Li2MnCoP2 (space group P-4m2), Zn substituting for Co, 1 in 8 by DFT (PBE) => energy of substitution 1.32 eV